DFT results

crystal  case  method  remark  log10 of the net rate per site in s⁻¹ at 150 °C, ignoring competing reactions  log10 of the net rate per site in s⁻¹ at 250 °C, ignoring competing reactions  log10 of the net rate per site in s⁻¹ at 350 °C, ignoring competing reactions
bare Mo(110) slab  reaction [C4H10O3P]* + Mo(PhEt)2 → [C4H10O3P]Mo(PhEt)* + PhEt (Mo(PhEt)2 = bis(ethylbenzene)molybdenum) at a full inhibitor layer of butylphosphonic acid (bound by BuPO3H2 → PC4H10O3* + ½ H2; 5.9 per nm²), 1.54 nm² cell, gas at 10 Pa  transition-state theory on rev-vdW-DF2//r2SCAN+rVV10  not checked against measurements; a structure isn't fully relaxed; from a constrained structure, not a true saddle; the final products' energy is unknown; with estimated vibrations  -85.7  -69.7  -58.8
bare W(110) slab  reaction HfCp(NMe2)3 → C11H22HfN3* + H* (by C-H scission; HfCp(NMe2)3 = (cyclopentadienyl)tris(dimethylamido)hafnium) at a full inhibitor layer of N,N-dimethylaniline (bound by PhNMe2 → C8H10N* + ½ H2; 2.0 per nm²), 1.48 nm² cell, gas at 10 Pa  transition-state theory on r2SCAN+rVV10  not checked against measurements; a product has no bond to the surface, and might desorb; assumes that the H is carried off; with estimated vibrations  -15.2  -13.6  -12.6